crystal; system; theory; remark; +2/+1 transition level above the VBM of bixbyite In2O3 [eV]
near-interface Al_In defect in a-Al2O3/In2O3(001) (bixbyite); in bixbyite In2O3, 1.1 Å from interface 1; HISS; "one site in one model; involves a charge at which the stack's own anions bond to each other; the same calculation in HSE06 missed its lab check"; 1.17